With ωB97M-V//ωB97X-D3(BJ), we obtain for gaseous GeF2 (name: difluorogermylene) a Ge 4s weight in the hole orbital created by vertical ionization of 42 %, a F 2p weight in the hole orbital created by vertical ionization of 39 %, a Ge 4p weight in the hole orbital created by vertical ionization of 15 % and an RMS radius of the vertically ionized orbital of 1.6 Å.